First-principles data

With DFT-r2SCAN, we obtain for LaAu2 intermetallic [I41/amd] an imaginary dielectric function ε2 (interband only) at 3 eV of 5.3 and an imaginary dielectric function ε2 (interband only) at 5 eV of 8.7.

With DFT-r2SCAN, we obtain for AgIn3 intermetallic [Pm-3m] a volume of 25.3 Å³ per atom.

Calculations on calcium nickel germanide (CaNi5Ge3) [P4/mbm] with DFT-r2SCAN yield a ρλ along the worst axis of 49.5 ×10⁻¹⁶ Ω m².

With DFT-r2SCAN, we obtain for P4S3Sc8 [C2/m] a single-crystal elastic constant C44 of 54.0 GPa, a single-crystal elastic constant C55 of 53.5 GPa, a single-crystal elastic constant C66 of 51.6 GPa, a single-crystal elastic constant C15 of 0.7 GPa, a single-crystal elastic constant C25 of 1.2 GPa and a single-crystal elastic constant C35 of 0.7 GPa.

With r2SCAN+rVV10, we obtain for lanthanum zinc selenide (La5ZnSe4) [I4/m] an imaginary dielectric function ε2 (interband only) at 0.5 eV of 45, an imaginary dielectric function ε2 (interband only) at 0.75 eV of 37, an imaginary dielectric function ε2 (interband only) at 1 eV of 30, an imaginary dielectric function ε2 (interband only) at 1.25 eV of 19, an imaginary dielectric function ε2 (interband only) at 1.5 eV of 11 and an imaginary dielectric function ε2 (interband only) at 2 eV of 5.7.

Calculations on Pd2AlSn intermetallic [P4/mmm] with DFT-r2SCAN yield a computed Eg^SOC of 0.00 eV.

With DFT-r2SCAN, we obtain for HfIr3Al2 intermetallic [P4/mmm] a shear modulus G of 122 GPa, a Young modulus of 313 GPa, a Poisson's ratio of 0.29, a mass density of 15.3 g/cm^3, a bulk modulus of 243 GPa and a universal anisotropy index (5G_V/GR + KV/KR − 6) of 0.16.

With r2SCAN+U, we obtain for PbFe3O(PO4)3 [P21/m] a single-crystal elastic constant C11 of 111 GPa, a single-crystal elastic constant C12 of 58.2 GPa, a single-crystal elastic constant C13 of 60.1 GPa, a single-crystal elastic constant C22 of 234 GPa, a single-crystal elastic constant C23 of 70.1 GPa and a single-crystal elastic constant C33 of 175 GPa.

Calculations on sodium lithium zinc fluoride (Na3Li3ZnF8) [R-3m] with DFT-r2SCAN yield a main component Vzz of the EFG tensor at Na of -0.98 ×10²¹ V/m², a sodium electric field gradient (EFG) asymmetry parameter of 0.43, a size of the Na NMR quadrupolar coupling CQ of 2.45 MHz, a frequency of the uppermost Na NQR line of 1.26 MHz, a main component Vzz of the EFG tensor at Li of -0.042 ×10²¹ V/m² and a lithium electric field gradient (EFG) asymmetry parameter of 0.20.

Calculations on C18H6Ag2N14 [P21/c] with r2SCAN+rVV10 yield a mean Bader charge on silver atoms of 0.76 e, a mean Bader charge on carbon atoms of 0.73 e, a mean Bader charge on nitrogen atoms of -1.10 e and a mean Bader charge on hydrogen atoms of 0.12 e.

With r2SCAN+U shifted to the HSE06 gap, we obtain for FeNiO8P2 [R3] a refractive index extrapolated to infinite wavelength of 2.23, an electronic part of the relative permittivity (εel) of 4.99, a 589 nm refractive index of 1.43, a double refraction at long wavelengths of 0.020, a Δn at 589 nm of 0.281 and a threshold energy for direct absorption of 1 per micrometer of 1.24 eV.

With DFT-HSE06, we obtain for lanthanum magnesium aluminum oxide (La3MgAl2O9) [P-3m1] a computed energy band gap of 0.00 eV.

Calculations on TiMn3Co4 intermetallic [Im-3m] with DFT-r2SCAN yield a 3d orbital population per Ti atom (occupied states) of 3.0, an occupied Ti 3d band center relative to the Fermi level of -2.45 eV, a 3d orbital population per Mn atom (occupied states) of 5.7, an occupied Mn 3d band center relative to the Fermi level of -2.17 eV, a 3d orbital population per Co atom (occupied states) of 7.9 and an occupied Co 3d band center relative to the Fermi level of -1.94 eV.

Calculations on copper palladium telluride (CuPd3Te6) [R3] with DFT-r2SCAN yield a single-crystal elastic constant C11 of 115 GPa, a single-crystal elastic constant C12 of 64.3 GPa, a single-crystal elastic constant C13 of 69.1 GPa, a single-crystal elastic constant C33 of 74.8 GPa, a single-crystal elastic constant C44 of 16.6 GPa and a single-crystal elastic constant C14 of 3.8 GPa.

With r2SCAN+U shifted to the HSE06 gap, we obtain for potassium cerium cobalt oxide (K2Ce2CoO6) [C2/m] a refractive index extrapolated to infinite wavelength of 1.89, an electronic part of the relative permittivity (εel) of 3.59, a 589 nm refractive index of 1.95, a double refraction at long wavelengths of 0.214, a Δn at 589 nm of 0.246 and an Abbe number (νd) of 22.

With DFT-r2SCAN, we obtain for Hf6C [P-31m] a closest Hf–C contact distance of 2.26 Å.

Calculations on cesium strontium plutonium oxide (Cs2SrPu2O7) [Aem2] with r2SCAN+U yield a magnetic moment of 0.00 Bohr magnetons per atom.

Calculations on PdAuGe2 [P21/m] with DFT-r2SCAN yield an imaginary dielectric function ε2 (interband only) at 0.5 eV of 86, an imaginary dielectric function ε2 (interband only) at 0.75 eV of 70, an imaginary dielectric function ε2 (interband only) at 1 eV of 54, an imaginary dielectric function ε2 (interband only) at 1.25 eV of 40, an imaginary dielectric function ε2 (interband only) at 1.5 eV of 31 and an imaginary dielectric function ε2 (interband only) at 2 eV of 24.

Calculations on ScZr2As2 [P4/mbm] with DFT-r2SCAN yield an imaginary dielectric function ε2 (interband only) at 3 eV of 14 and an imaginary dielectric function ε2 (interband only) at 5 eV of 10.

Calculations on PdRh3Se8 [C2/m] with r2SCAN+rVV10 yield a ρλ along the worst axis of 21.4 ×10⁻¹⁶ Ω m².

With r2SCAN+rVV10 shifted to the HSE06 gap, we obtain for barium lanthanum aluminum sulfide (BaLaAlS4) [P21/m] a refractive index for 589 nm light polarised parallel to the b-axis of 2.36, a n (λ = 589 nm, E at 49° to a) of 2.37 and a refractive index at 589 nm at 31° to the c axis of 2.40.

Calculations on La2IrCu intermetallic [P4/mmm] with DFT-r2SCAN yield a 5d orbital population per La atom (occupied states) of 2.2, an occupied La 5d band center relative to the Fermi level of -2.54 eV, a 4f orbital population per La atom (occupied states) of 0.2, an occupied La 4f band center relative to the Fermi level of -1.94 eV, a 5d orbital population per Ir atom (occupied states) of 8.0 and an occupied Ir 5d band center relative to the Fermi level of -2.40 eV.

Calculations on scandium zinc boride (Sc2ZnB2) [Cmmm] with DFT-r2SCAN yield a bulk modulus of 119 GPa.

With r2SCAN+rVV10, we obtain for C6H6Cl2CuN4 [P-1] a mean Bader charge on copper atoms of 1.04 e, a mean Bader charge on carbon atoms of 0.22 e, a mean Bader charge on nitrogen atoms of -0.44 e, a mean Bader charge on hydrogen atoms of 0.11 e and a mean Bader charge on chlorine atoms of -0.62 e.